Yb$_{2}$SiO$_{4}$(CO$_{3}$) (space group P-1) was studied in r²SCAN, where its separation of the two highest valence bands in the VBM spin channel equals 0.05 eV.
Within r²SCAN+rVV10, C$_{20}$H$_{32}$CoN$_{6}$O$_{12}$ (space group P-1) is found to have a separation of the two highest valence bands in the VBM spin channel of 0.07 eV and an energy distance to the opposite-spin VBM of 0.11 eV.
Within r²SCAN+U+rVV10, Mn(N$_{2}$H$_{5}$)$_{2}$(SO$_{4}$)$_{2}$ (manganese hydrazinium sulfate) (space group P-1) is found to have a separation of the two highest valence bands in the VBM spin channel of 0.35 eV.
Within r²SCAN+U, CoCr(BO3)2 (space group R-3) is found to have a separation of the two highest valence bands in the VBM spin channel of 0.18 eV.
PuICl$_{6}$ (space group C2/m) was studied in r²SCAN+rVV10, where its separation of the two highest valence bands in the VBM spin channel equals 0.00 eV.
Sr2Fe2F10·H2O (space group Cmce) was studied in r²SCAN+U, where its separation of the two highest valence bands in the VBM spin channel equals 0.00 eV.
Within r²SCAN+rVV10, C$_{6}$H$_{7}$ClCoN$_{2}$O$_{3}$ (space group P2$_{1}$/c) is found to have a separation of the two highest valence bands in the VBM spin channel of 0.00 eV.
MoFeO₄F (space group P4/nmm, No. 129) was studied in r²SCAN+U, where its separation of the two highest valence bands in the VBM spin channel equals 0.17 eV.